DFT results

With r²SCAN, we obtain for maricite-type AgMgVO4 an electronic permittivity by r2SCAN of 4.35.

With a constant relaxation time in r2SCAN with spin-orbit coupling, we obtain for CsZnTiOF5 (space group Imma) (temperature: 600, doping: 21) a Seebeck coefficient with 10²¹ electrons per cm³ at 600 K from the bands alone of -194 μV/K and a Seebeck coefficient with 10²¹ holes per cm³ at 600 K from the bands alone of 173 μV/K.

With r²SCAN, we obtain for rock-salt GaN (space group Fm-3m, No. 225) a lattice thermal conductivity in its best direction at 300 K by the Boltzmann equation in r2SCAN of 10.84 W/(m K) and a share of the lattice thermal conductivity in r2SCAN at 300 K that is left in grains of 50 nm of 59.3 %.

Calculations on Sc5Ga2Sb (space group I4/mcm) with r2SCAN+rVV10 yield a volume of 21.3 Å³ per atom.

Calculations on BiF3 (space group Pnma) (no spin) with r2SCAN+rVV10 yield a calculated least direct gap of 5.81 eV.

Calculations on tetragonal Co5Al4Ge (space group P4/mmm, No. 123) with PBEsol yield a volume of 11.4 Å³ per atom.

With r²SCAN, we obtain for scheelite-type SrMoO4 (space group I4_1/a, No. 88) a lattice thermal conductivity in its best direction at 300 K by the Boltzmann equation in r2SCAN of 3.89 W/(m K).

Calculations on half-Heusler LiAlSi with strained cells' levels (r2SCAN, without spin-orbit coupling) yield an electrons' deformation potential of 2.8 eV.

With Meep, on r2SCAN, we obtain for Nd4HgS2 (space group Cmcm) a wire-grid extinction ratio at 365 nm of 15.5 dB and a wire-grid transmittance at 365 nm of 63 %.

With r²SCAN, we obtain for L12 Ti3Al (space group Pm-3m, No. 221) an energy of formation of -0.27 eV per atom. As measured, Ti3Al (ε) has a formation enthalpy of -110 kJ/mol, or -0.286 eV/atom.

Calculations on tetragonal ScTcSn4 (space group I4/mcm, No. 140) with r²SCAN yield a net moment of 0.00 μB per atom.

Calculations on tetragonal Sc3S4 (space group I4/mmm, No. 139) with r²SCAN yield a volume of 19.7 Å³ per atom.

With r²SCAN, we obtain for orthorhombic NaAg3O2 (space group Ibam, No. 72) an electronic permittivity of 6.05, a lowest optical vibration at Γ of 23 cm⁻¹ and a highest vibration at Γ, with the longitudinal shift of 543 cm⁻¹.

With r²SCAN, we obtain for skutterudite Sn3Ir2S3 a density of 8.28 g/cm³, an energy above competing phases of -48 meV/atom and a cohesive energy of 4.67 eV/atom. Experiment gives IrSn1.5S1.5 (alloy, skutterudite-type, ordered anions, R-3) a density of 8.42 g/cm³ (298 K, X-ray density).

Calculations on wurtzstannite Cu2CdGeS4 with an optimally tuned hybrid (PBE-based) yield a tuned share of exact exchange at short range of 26.0 % and a spread of the Wannier function that it's tuned on of 0.63 Å².

With r²SCAN, we obtain for orthorhombic Mn2SiB2 (space group Cmmm, No. 65) a calculated band gap of 0.00 eV.